DFT results

tetragonal Cu₂ZnO₃ (I-4m2, no. 119) / r2SCAN+U / K0: 157 GPa